Simulation summary

| formula | space group | theory | result |
|---|---|---|---|
| Hf2Zr2NbN5 | Imm2 | DFT-PBEsol | DOS within ~0.2 eV of E_F 0.361 states/eV per atom; polycrystalline shear modulus in the Voigt-Reuss-Hill approximation 160.5 GPa; E_VRH 405.3 GPa; ν_H 0.263; v_L (polycrystal) 6.977 km s⁻¹; transverse wave speed c_T in a polycrystalline solid 3.957 km s⁻¹ |
| rhombohedral Sc4Au3Ge | No. 166 | DFT-HSE06 | DOS within ~0.4 eV of E_F 0.438 states/eV per atom |